{"formula": "missing nitrogen atom with 2 added fluorine atoms near the GaN(1-100)/SiO2 interface", "case": "0.5 Å into the GaN from interface 1", "xc": "HSE06", "remark": "one site in one model; its depth differs with its charge; not checked against measurements", "binding energy (positive if bound) relative to 2 separate atoms of interstitial F 5.2 Å into the GaN (Fermi level at the CBM of GaN) [eV]": 5.67}